Computed values

Calculations on Sn(OtBu)4 adsorbed on hydroxylated α-Al2O3(0001), with 15.3 bridging OH per nm² (non-dissociative adsorption, θ = 0.73 nm⁻²) with rev-vdW-DF2//r2SCAN+rVV10 (remark: not checked against measurements) yield an adsorption energy (negative if bound) of -0.81 eV.